{"formula": "CuAlSTe", "sg": "Cc", "case": "substitutional As on the Te site (As_Te), 1 in 10", "xc": "r2SCAN+D4", "substitution energy [eV]": 0.82}
{"formula": "Zr2AgS4", "sg": "Fd-3m", "case": "substitutional Se on the S site (Se_S), 1 in 32", "xc": "vdW-DF-cx", "remark": "doubtful: it includes the strain energy of another functional's geometry", "substitution energy [eV]": 0.64}
{"formula": "silver(III) oxide (Ag2O3)", "sg": "Fdd2", "case": "substitutional vanadium on the Ag site, 1 in 12", "xc": "TM", "remark": "doubtful: it includes the strain energy of another functional's geometry", "substitution energy [eV]": -6.88}
{"formula": "Nb3WMo4", "sg": "P4/mmm", "case": "substitutional vanadium on the W site, 1 in 4", "xc": "PBEsol", "substitution energy [eV]": -0.01}